Computed values

GGA-PBEsol run on Be2RbF5 (No. 5) finished: electron band mass = 0.59 m_0
BEEF-vdW run on GaZnAsS (No. 160), lattice parameters set to CdGaAsS values (remark: doubtful: the gap is so narrow that the bands may be crossed or inverted) finished: calculated VBM–CBM gap = 0.1 eV
r²SCAN run on Ca4PCl5 (No. 12) finished: static dielectric constant ε_0 = 7
r²SCAN run on AgSnSb (No. 129) finished: calculated VBM–CBM gap = 0.0 eV
GGA-PBEsol run on MgAg2GeS2Te2 (No. 42) finished: bulk modulus = 51 GPa
HISS+SOC run on Al5AsSb4 (No. 8) finished: calculated lowest direct bandgap = 2.143 eV, hole eff. mass (directional harmonic avg.) = 0.221 m_0
GFN1-xTB (tight binding) run on SiC (silicon carbide) (No. 44), under 8 GPa pressure finished: minimum optical phonon frequency ω_min at the Γ point (imaginary modes negative) = 290.3 cm⁻¹
GGA-PBEsol run on AlScN2 (No. 166) finished: minimum optical phonon frequency ω_min at the Γ point (imaginary modes negative) = 217.2 cm⁻¹, directionally averaged lattice thermal conductivity κ_L at 300 K = 27.70 W/m-K, basal-plane (⊥ c) lattice thermal conductivity at T = 300 K = 27.77 W/m-K, κ_L along the c axis at 300 K = 27.57 W/m-K, average κ_L at 300 K (isotopically pure) = 27.70 W/m-K
HSE06 run on Cd3PbTe4 (No. 8) finished: formation enthalpy = -0.5 eV/atom
r²SCAN run on VTaP2 (P-3m1) finished: calculated density = 8.376 g/cc, mean nearest-neighbour distance = 2.432 Å, unit-cell parameter a = 3.244 Å, cell length c = 6.392 Å, mean bond length between the Ta site and its 6 nearest neighbours = 2.525 Å
GGA-PBEsol run on GaAl3BAs5 (R3m), +1.5% biaxial strain in the (0001) plane (remark: without LO-TO splitting) finished: ω_max(Γ) = 619 cm⁻¹
DSH run on Sc2WN4 (Fddd) finished: calculated VBM–CBM gap = 2.0 eV